Simulation summary

r2SCAN meta-GGA run on Ni3Al9O16 (P1) finished: atomic volume = 9.3 Å³/atom